According to DFT (r2SCAN), a single interstitial Rh atom in a-SiBCN:H with 8% H (charge state q = -1, lowest-energy site per supercell, averaged over supercells) (remark: this method missed its lab check; the glass is a bond-switching model; the guest binds to a flaw of the glass in some cells) has a separation of the rhodium atom from its closest neighbor of 2.04 Å.